| Crystal | Symmetry | Case | Method | Remark | Result |
|---|---|---|---|---|---|
| an isolated pair of neutral Ne and Sb atoms | - | lowest electronic state found, the interaction energy over the bare nuclei's repulsion | scalar-relativistic r2SCAN | not checked against measurements | screening function Φ(R = 1.1 Å) 0.00845; screening function Φ(R = 1.2 Å) 0.00584; screening function Φ(R = 1.3 Å) 0.00408; screening function Φ(R = 1.4 Å) 0.00290; screening function Φ(R = 1.5 Å) 0.00211; screening function Φ(R = 1.6 Å) 0.00158 |
| gaseous Ru(Me-amd)2(CO)2 | - | name: dicarbonylbis(N,N'-dimethylacetamidinato)ruthenium | ωB97X-D3(BJ) | - | shortest central atom–ligand distance d(Ru–N) 2.086 Å; center-to-ligand d_max(Ru–N) 2.122 Å; distance from central Ru to ligand C 1.870 Å; C-Ru-C bond angle 93 °; smallest carbon–ruthenium–nitrogen angle 93 °; largest angle subtended at Ru by C and N 166 ° |
| InGaZnO4 (amorphous) | - | Zn atom (bonded to 4 O; 3.99 Å from the defect) at an O vacancy (charge 0; the missing O was bonded to 1 In, 1 Ga and 2 Zn; nearest metals Ga at 1.5 Å, Zn at 1.7 Å, In at 2.3 Å, Zn at 2.6 Å and Zn at 3.3 Å) | LAK on r2SCAN geometries | such values missed their lab check; a learned potential made the glass | nuclear quadrupole coupling constant C_Q of ⁶⁷Zn 18.0 MHz |
| Al/Rh-terminated RhAl(110) with one Al atom 4.3 Å below the surface replaced by In | - | - | rev-vdW-DF2 | this method missed its lab check on pure metals | ΔE for host + InH3(g) → host with In in place of one Al + 3/2 H2(g) + Al(s) -0.12 eV |
| amorphous In-Zn mixed oxide with a molar In-to-Zn ratio of 1:3 | - | Zn atom (neighbours O at 1.91, 1.94, 2.05 and 2.07 Å; nearest metal Zn at 2.86 Å; 2.52 Å from the defect) at interstitial H (charge +1; as a hydroxyl; nearest metals Zn at 2.5 Å, Zn at 2.5 Å, Zn at 2.5 Å, Zn at 2.6 Å and Zn at 2.7 Å) | r2SCAN meta-GGA | not checked against measurements; a learned potential made the glass; without the cell's charged background, about 0.2 eV higher per unit of positive charge; with the core hole its sign may differ | initial-state ΔBE(Zn 1s) vs. the Zn mean in the defect-free film -0.07 eV; initial-state ΔBE(Zn 1s) vs. the same atom without the defect -0.16 eV |
| gas-phase ion-pair formation e⁻ + AlH2(SMe) → AlH(SMe)⁺ + H⁻ + e⁻ | - | - | ωB97M-V//ωB97X-D3(BJ) | not checked against measurements | 0 K thermochemical threshold energy 9.65 eV |
| Zr-substituted perovskite SrTiO3 (1 Zr on Ti sites per 4 formula units) | - | (110) film at 0% biaxial strain, space group P1, pseudocubic axes a ≤ b, single domain at 0 K and fixed strain | DFT (PBEsol) | the same calculation in r2SCAN+rVV10 missed its lab check; a very soft mode makes the permittivity uncertain normal to the film; for one orientation of the dopants; the cell is polar, so this may be a frozen ferroelectric's response; omits the quantum motion that keeps real SrTiO3 non-polar | orientationally averaged static dielectric constant 73.9; out-of-plane static κ 76.8; zero-frequency relative permittivity along a 80.6; static permittivity in the b direction 88.3; static k value in the c direction 52.7 |
| Si(100)-(2×1), with one H on each dimer atom | - | C atom (in C4H10AlO; bonded to H, O and 2 C) of the adsorbed product of the step Si-H* + AlMe2(OiPr) → Si-AlMe(OiPr)* + CH4, coverage 0.85 per nm² | PBEsol ΔSCF on r2SCAN+rVV10 geometries | not checked against measurements; the product may have lower forms | C 1s XPS chemical shift vs. C bonded to H, O and 2 C in gaseous dimethylaluminium isopropoxide -1.07 eV |
| single Sb atom on free-standing graphene with a six-atom vacancy (one ring removed) whose 6 edge atoms are each terminated by one H | - | - | rev-vdW-DF2 on r2SCAN+rVV10 geometries | the same calculation in r2SCAN+rVV10 missed its lab check | binding strength at the deepest site, measured from the isolated atom (positive if bound) 0.24 eV; transition-state energy relative to the isolated atom, for passage through the sheet 0.97 eV; lowest-energy-site energy with respect to an adatom on the pristine monolayer -0.06 eV; E_TS for penetration vs. adatom on the pristine sheet 1.15 eV |
| OH-functionalized 4H-SiC(0001) with one group on each top-layer Si atom | - | butanethiol adsorbed, 0.98 nm² cell | transition-state theory on optB88-vdW//r2SCAN+rVV10 | not checked against measurements; on the hexagonally stacked one of this polytype's two terraces | log10(k_des/s⁻¹) for molecular desorption at 150 °C 10.8; log10(k_des/s⁻¹) for molecular desorption at 250 °C 12.1; log10(k_des/s⁻¹) for molecular desorption at 350 °C 12.9 |
| a free-standing (01-11) film of 3 cation layers cut from hexagonal (P-3m1) La2O3 | - | indexed on a 3.9 × 3.9 × 6.1 Å cell, bare | HSE06 on r2SCAN+rVV10 geometries | not checked against measurements; the k-mesh can miss a band edge | ionization energy averaged over both surfaces 5.60 eV; electron affinity averaged over both surfaces 1.08 eV; calculated band gap (counting any surface states) 4.5 eV |
| gas-phase dissociative ionization e⁻ + GaF3(py) → GaF3 + pyridine⁺ + 2 e⁻ | - | py: pyridine | PBE0-D3(BJ)//ωB97X-D3(BJ) | not checked against measurements | 0 K thermochemical threshold energy 10.67 eV |
| baddeleyite-type HfO2 | - | C-on-O substitution, threefold O site, charge +4, C relaxed off the site, like an interstitial beside a vacancy, no free-carrier scattering, 1e20 defects/cm³ | PBEsol (partly with r2SCAN force constants) + T-matrix and Boltzmann transport | the same calculation in r2SCAN missed its lab check on dopants that give free carriers; the defect's scattering is probably a little low; the host's anharmonic force constants fit less well than usual | mode-averaged phonon-defect scattering rate at 1.5 THz with only the interatomic force constants (IFCs) perturbed 20 ns⁻¹; mode-averaged phonon-defect scattering rate at 2 THz with only the interatomic force constants (IFCs) perturbed 77 ns⁻¹; mode-averaged phonon-defect scattering rate at 3 THz with only the interatomic force constants (IFCs) perturbed 120 ns⁻¹; mode-averaged phonon-defect scattering rate at 4 THz with only the interatomic force constants (IFCs) perturbed 130 ns⁻¹; mode-averaged phonon-defect scattering rate at 6 THz with only the interatomic force constants (IFCs) perturbed 160 ns⁻¹; mode-averaged phonon-defect scattering rate at 8 THz with only the interatomic force constants (IFCs) perturbed 170 ns⁻¹ |
| gas-phase reaction In(NEt2)3 + H2S → In(NEt2)2(SH) + HNEt2 | - | - | PBE0-D3(BJ) | not checked against measurements | ΔrH(298 K) -89.9 kJ mol⁻¹; molar reaction entropy Δ_rS_m at 298 K and 1 bar 36 J/(mol K) |
| free-standing (101) slab of polar orthorhombic (Pca21) Hf0.5Zr0.5O2 with 16 cation layers | - | polar axis c, Hf and Zr in alternate planes, bare | r2SCAN+rVV10 | this method missed its lab check; it may have no barrier to the lower form; only metastable | expansion (+) or contraction (−) of the 13–14 cation layer spacing relative to bulk (numbering starts at the face the polarization points toward) 3.2 %; expansion (+) or contraction (−) of the 14–15 cation layer spacing relative to bulk (numbering starts at the face the polarization points toward) 6.5 %; expansion (+) or contraction (−) of the 15–16 cation layer spacing relative to bulk (numbering starts at the face the polarization points toward) -11.6 % |
| clean W(110) | - | trimethoxy(propyl)silane adsorbed, 1.13 nm² cell | r2SCAN+rVV10 | the adsorbed molecule has a nearly broken bond | non-dissociative adsorption energy (negative if bound) -2.41 eV |
| P4mm BaTiO3(001) slab between two RuO2-terminated SrRuO3(001) electrodes held at the same potential | - | 17 cation planes thick, ending in BaO, at -1% biaxial strain, cubic perovskite SrRuO3 strained to fit the film, abrupt single-domain model | PBEsol with a finer k-mesh on r2SCAN+rVV10 geometries | the same calculation in r2SCAN+rVV10 missed its lab check; sensitive to spin; a band edge is near the Fermi level in r2SCAN+rVV10, so carriers may spill into the film; includes any change in the interface's bonding | Φ_n(P away from electrode) − Φ_n(P toward electrode) 0.87 eV |
| Re on Hf's site in free-standing monolayer 1T-HfSe2 | - | - | HSE06 hybrid DFT | a hybrid suits the metal reservoir poorly; not checked against measurements | formation energy when neutral (from hcp Re and hcp Hf) 4.38 eV |
| splitting of surface-bound HCO into surface-bound CO and one hydrogen adatom on the molybdenum/silicon-terminated (110) face of tetragonal MoSi2 | - | - | optB88-vdW//rev-vdW-DF2 | not checked against measurements | ΔE_rxn (species adsorbed separately) -0.19 eV |
| hexagonal intermetallic Zr5CuSn3 | P6_3/mcm | r2SCAN structure | r2SCAN + Boltzmann transport with a constant relaxation time | this method missed its lab check on Hall coefficients for a constant mean free path; a component's sign depends on the scattering that is assumed; may not be converged; so anisotropic that a polycrystal's value can lie far from the mean | initial slope dρ_H/dB of the ordinary Hall resistivity for B ∥ a at 295 K (negative if electron-like) -1.17 ×10⁻¹⁰ m³/C; ordinary Hall resistivity per unit field ρ_H/B at 295 K for weak B along c (negative for electron-like conduction) 2.97 ×10⁻¹⁰ m³/C; ordinary Hall coefficient R_0 in the weak-field limit at 295 K, averaged over directions (negative for electron-like carriers) 0.211 ×10⁻¹⁰ m³/C |
| bond scission of adsorbed BHCl2 that gives BCl2* and H* on molybdenum (321) | - | - | rev-vdW-DF2 | a reactant or product has no intact minimum | d(B–H) at the transition state for the bond being cleaved 1.84 Å; absolute value of the transition-state imaginary frequency, frozen slab 854 cm-1; q_ads(TS), net Bader charge -0.93 e; ZPE correction to the forward barrier -0.10 eV |
| aqueous reaction of HF2⁻ and NH4⁺ with Si(OH)3-N(SiH3)2 (a model cluster for Si3N4) that breaks the Si–N bond | - | 3 further explicit waters, etchant at 1 mol/L, its parts already together, associative path | B3LYP-D4/C-PCM | this method missed its lab check; ωB97M-V's Si-N barriers are far below those from measured etch rates | rise in G at 25 °C evaluated between the same two points as the ωB97M-V barrier 85.4 kJ mol⁻¹ |
| clean TiN(100) | - | tetrakis(dimethylamido)hafnium adsorbed on a full inhibitor layer of 3-hexyne (bound by hexyne → C6H9* + ½ H2; 2.8 per nm²), less one molecule per cell,, 1.78 nm² cell, gas at 10 Pa | transition-state theory on r2SCAN+rVV10 | not checked against measurements; its electronic state is in doubt; with estimated vibrations | log10 of the equilibrium site occupancy (fraction of sites) by the intact molecule at 250 °C, neglecting reactions -6.0 |
| the reaction Al(acac)(CH3)* → Al(acac)* + CH3* on Cu(111) | - | acac: acetylacetonate | RPBE//rev-vdW-DF2 | - | forward activation barrier from the adsorbed reactant 1.05 eV |